Calculated properties

Crystal & Symmetry & Case & Functional & Remark & Electron affinity [eV] & lab value \\
\hline
(112̄0)-oriented B₃BiAsSb surface & P3m1 & thickness t = 3.7 Å & DFT (PBEsol) & - & 4.03 & - \\
(112̄0)-oriented A-type yttrium(III) oxide surface & P3̄m1 & thickness t = 5.5 Å & HSE06@PBE & - & 1.45 & Y2O3 (Ia-3): electron affinity 1.84 eV \\
(112̄0)-oriented LuRbSe₂ surface & R3̄m & thickness t = 4.2 Å & DFT (PBE) & - & 2.54 & - \\
YNbO4 & P2/c & (001) surface, 10.5 Å film & DFT (PBEsol) & - & 3.66 & - \\
GeSb₂SeTe₃ & R3m & 2D form, layer count 1 & DFT (LDA) & doubtful & 4.45 & - \\
ZnSnS₂ & - & 2D form & DFT (PBE) & doubtful & 4.31 & - \\
(101̄1)-oriented ilmenite-type zinc tin trioxide surface & R3̄ & thickness t = 8.8 Å & HSE06@PBE & - & 5.55 & - \\
BaCl2 & - & (10-10) film, about 14 Å thick, with F for the outermost Cl & PBE+D3(BJ) & - & 1.94 & - \\
gamma-gallium(II) selenide & - & 2D form, layer count 1 & rev-vdW-DF2 & - & 4.13 & GaSe (phase not stated): electron affinity 3.35 eV \\
(100)-oriented GeSiO₄ surface & Cmmm & thickness t = 12.3 Å & DFT (r2SCAN) & - & 5.24 & - \\
CuPt-ordered InAlP2 & R3m & (11-20) surface, 8.1 Å film & DFT (PBE) & - & 4.02 & - \\
TiZrHfS₆ & R3 & 2D form, layer count 1 & PBE+D3(BJ) & - & 5.49 & - \\
stishovite (silicon dioxide) & - & (110) surface, thickness t = 5.9 Å & DFT (PBEsol) & - & 3.97 & SiO2 (amorphous): electron affinity 0.9 eV (300 K, approximate) \\
α-cristobalite-like CO2 & P41212 & (001) surface, 12.7 Å film & B3LYP & - & 2.76 & - \\
SnGeSb₄Te₈ & C2/m & 2D form, 2 ML & DFT (LDA) & - & 4.29 & - \\
pyrite-type ZnSe2 & Pa-3 & (110) surface, 6.6 Å film & DFT (PBEsol) & - & 4.31 & - \\
MoSSe & P-3m1 & sheet, 1 layer & HSE06@PBE & doubtful & 3.91 & - \\
(010)-oriented AlIn₂P₃ surface & Cc & thickness t = 10.5 Å & DFT (PBEsol) & - & 3.87 & - \\
V4GaS8 & F-43m & (001) surface, 4.8 Å film & DFT (r2SCAN) & doubtful & 5.05 & - \\
rhombohedral bismuth triselenide & - & 2D form, 2 ML & PBEsol+D3(BJ) & - & 5.08 & - \\
CsI & - & (110) film, about 11 Å thick, with Rb for the outermost Cs & HSEsol & - & 1.78 & - \\
(101̄0)-oriented 4H-germanium surface & P6₃/mmc & 6.9-Å-thick slab passivated with hydrogen & r2SCAN+D3(BJ) & - & 3.38 & - \\
(112̄0)-oriented ZnCdMgO₃ surface & P3m1 & thickness t = 6.6 Å & DFT (PBEsol) & - & 4.35 & - \\
Ga2AlNP2 & P3m1 & (11-20) surface, 5.5 Å film & DFT (PBEsol) & - & 4.76 & - \\